{"formula": "bare (0001)-oriented slab of hexagonal La2O3", "case": "O atom (bonded to C, and to 2 La of the surface) of intact adsorbed acetic acid, coverage 0.83 per nm²", "xc": "HSE06 ΔSCF on r2SCAN+rVV10 geometries", "remark": "its lab check passed, but had no case like this; the substrate's O line converged slowly; at best metastable, as a reacted form is lower; a little less sure, as it converged slowly", "core-level O 1s binding-energy shift (relative to the substrate's own line) [eV]": 1.77}
{"formula": "amorphous mixed oxide of indium, gallium and zinc in the atomic proportions 3:2:1", "case": "O atom (neighbours Zn at 2.08 Å (which has 4 O), In at 2.15 Å (6 O), In at 2.18 Å (6 O), In at 2.23 Å (6 O); 2.7 Å from the defect) at an O vacancy (charge +2; the missing O was bonded to 1 Ga and 3 Zn; nearest metals Zn at 2.4 Å, Zn at 2.5 Å, Zn at 2.6 Å, Ga at 2.7 Å and In at 3.1 Å)", "xc": "HSE06 ΔSCF on r2SCAN geometries", "remark": "not checked against measurements; a learned potential made the glass; without the cell's charged background, about 0.2 eV higher per unit of positive charge", "core-level O 1s binding-energy shift (relative to its element's mean in the defect-free film) [eV]": -0.11}
{"formula": "amorphous indium-gallium oxide (1:2 In:Ga)", "case": "O atom (neighbours Ga at 1.84 Å (which has 4 O), Ga at 1.91 Å (4 O), Ga at 1.94 Å (3 O); 2.43 Å from the defect) at an O vacancy (charge 0; the missing O was bonded to 2 In and 1 Ga; nearest metals Ga at 1.4 Å, In at 2.1 Å, In at 2.5 Å, Ga at 2.9 Å and Ga at 3.3 Å)", "xc": "r2SCAN ΔSCF", "remark": "not checked against measurements; a learned potential made the glass", "core-level O 1s binding-energy shift (relative to its element's mean in the defect-free film) [eV]": 0.36}
{"formula": "Ga2O3 in the amorphous phase", "case": "O atom (neighbours Ga at 1.82 Å (which has 4 O), Ga at 1.83 Å (4 O), Ga at 2.18 Å (5 O); 2.43 Å from the defect) at an O vacancy (charge +2; the missing O was bonded to 3 Ga; nearest metals Ga at 1.9 Å, Ga at 2.1 Å, Ga at 2.4 Å, Ga at 3.5 Å and Ga at 3.5 Å)", "xc": "r2SCAN ΔSCF", "remark": "not checked against measurements; a learned potential made the glass; without the cell's charged background, about 0.2 eV higher per unit of positive charge", "core-level O 1s binding-energy shift (relative to its element's mean in the defect-free film) [eV]": 0.00}
{"formula": "amorphous gallium-zinc oxide (1:5 Ga:Zn)", "case": "O atom (neighbours Zn at 1.94 Å (which has 4 O), Zn at 2.02 Å (4 O), Zn at 2.07 Å (4 O), Zn at 2.10 Å (4 O), Zn at 2.28 Å (5 O); 2.67 Å from the defect) at interstitial H (charge -1; as H on metal; nearest metals Zn at 1.7 Å, Zn at 1.8 Å, Zn at 2.8 Å, Zn at 3.3 Å and Zn at 3.4 Å)", "xc": "HSE06 ΔSCF on r2SCAN geometries", "remark": "not checked against measurements; a learned potential made the glass; usually not the lowest form at this charge; without the cell's charged background, about 0.2 eV higher per unit of positive charge", "core-level O 1s binding-energy shift (relative to its element's mean in the defect-free film) [eV]": -0.75}
{"formula": "monoclinic hafnium oxide", "case": "calcium substitutional on hafnium neighboring interstitial copper, charge -3, atom: O with 2 Hf at 2.05 to 2.06 Å, 1 Cu at 2.07 Å, 1 Ca at 2.28 Å and 1 O at 2.51 Å, 2.1 Å from the defect", "xc": "r2SCAN ΔSCF", "remark": "such values missed their lab check", "core-level O 1s binding-energy shift (relative to the same site in the perfect crystal) [eV]": -1.35, "core-level O 1s binding-energy shift (relative to the mean over O's sites in the perfect crystal) [eV]": -1.59, "initial-state part of the O 1s shift (relative to the same site in the perfect crystal) [eV]": -0.96, "final-state (screening) part of the O 1s shift (relative to the same site in the perfect crystal) [eV]": -0.39}
{"formula": "bilayer of a-Al2O3 on top of a-In3GaZn2O8", "case": "O atom (bonded to 1 Zn at 1.92 Å and 2 In at 2.03 to 2.12 Å; 2.9 Å from the defect's centre; 5.9 Å into the amorphous In3GaZn2O8 from the interface) at an O vacancy with added N (charge +1; 7.0 Å into the amorphous In3GaZn2O8 from the interface) in a stack", "xc": "HSE06 ΔSCF", "remark": "atoms' shifts narrowly missed their lab check; one small model of the interface; includes a wider rearrangement of the stack", "core-level O 1s binding-energy shift (relative to the same atom without the defect) [eV]": 0.07}
{"formula": "ZrO2(-111) (monoclinic, hydroxylated, bridging OH at 4.5 nm⁻²)", "case": "O atom (bonded to C; accepting an H bond from O) of intact adsorbed RuCpEt(CO)2, coverage 0.75 per nm²", "xc": "PBEsol ΔSCF on r2SCAN+rVV10 geometries", "remark": "not checked against measurements", "core-level O 1s binding-energy shift (relative to O bonded to C in gaseous RuCpEt(CO)2) [eV]": -0.32}
{"formula": "a-SiO2/a-InGaZnO4 stack (model 2)", "case": "O atom (bonded to 2 Ga at 1.96 to 2.09 Å, 1 Zn at 1.98 Å and 1 In at 2.08 Å; 2.5 Å from the defect's centre; 3.4 Å into the amorphous InGaZnO4 from the interface) at an O vacancy with 2 N in place of 2 O beside it (charge 0; 2.6 Å into the amorphous InGaZnO4 from the interface) in a stack", "xc": "r2SCAN ΔSCF on HSE06 geometries", "remark": "atoms' shifts narrowly missed their lab check; one small model of the interface; includes a wider rearrangement of the stack; atoms move off their sites", "core-level O 1s binding-energy shift (relative to the mean line inside the amorphous InGaZnO4 without the defect) [eV]": 0.06}
{"formula": "Si0.5Ge0.5(100)-(2×1):Cl with one Cl per dimer atom", "case": "O atom (in OH; bonded to H, and to Si of the surface) of reacted H2O2 (split into 2 × OH (on Si)), coverage 0.82 per nm²", "xc": "r2SCAN ΔSCF on r2SCAN+rVV10 geometries", "remark": "not checked against measurements; one random arrangement of the alloy; other products may be lower", "core-level O 1s binding-energy shift (relative to O bonded to H and O in gaseous H2O2) [eV]": -2.99, "initial-state part of the O 1s shift (relative to O bonded to H and O in gaseous H2O2) [eV]": -0.28, "final-state (screening) part of the O 1s shift (relative to O bonded to H and O in gaseous H2O2) [eV]": -2.71}
{"formula": "amorphous mixed oxide of indium, gallium and zinc in the atomic proportions 1:4:1", "case": "hydroxyl's O at interstitial H (charge -1; with two electrons trapped on metals)", "xc": "LAK ΔSCF on r2SCAN geometries", "remark": "a learned potential made the glass; without the cell's charged background, about 0.2 eV higher per unit of positive charge; some sites may ionize in a larger cell; some sites aren't minima in HSE06; most sites include a lasting rearrangement of the glass; most sites are probably less stable than at charge +1", "core-level O 1s binding-energy shift (relative to its element's mean in the defect-free film, mean over the 4 sites where it's bonded to 1 In, 1 Ga and 1 Zn) [eV]": 1.06}
{"formula": "amorphous Al2O3 on amorphous InGa3Zn2O8", "case": "O atom (bonded to 3 Al at 1.77 to 2.01 Å; 4.1 Å from the defect's centre; 4.1 Å into the amorphous Al2O3 from the other interface) at an O vacancy (charge +2; 5.2 Å into the amorphous Al2O3 from the interface) in a stack", "xc": "PBEsol ΔSCF on HSE06 geometries", "remark": "atoms' shifts narrowly missed their lab check; one small model of the interface", "core-level O 1s binding-energy shift (relative to the mean line inside the amorphous Al2O3 without the defect) [eV]": 0.43, "initial-state part of the O 1s shift (relative to the mean line inside the amorphous Al2O3 without the defect) [eV]": 0.69, "final-state (screening) part of the O 1s shift (relative to the mean line inside the amorphous Al2O3 without the defect) [eV]": -0.26}